Calculated properties

(111)-oriented germanium in which every top surface atom carries one H atom, etch step (*Ge)SiHCl2 + H2O(g) → *GeH + SiHCl2(OH)(g) (H2O breaking the last Si-Ge back bond), 1.25 nm² cell by r2SCAN+rVV10 => product Ge-H bond length (new bond) 1.54 Å